Calculated properties

- hydroxylated wurtzite ZnO(0001) (5.6 bridging OH/nm²), reaction Hf(NEtMe)4 → Hf(NEtMe)3* + NEtMe* (with further changes of bonds; Hf(NEtMe)4 = tetrakis(ethylmethylamido)hafnium), 1.08 nm² periodic slab model: r2SCAN+rVV10 (remark: this method missed its lab check on barriers; crowded by its periodic images; includes a rearrangement of the surface; the polar slab has an unscreened field) activation barrier relative to the adsorbed state 0.64 eV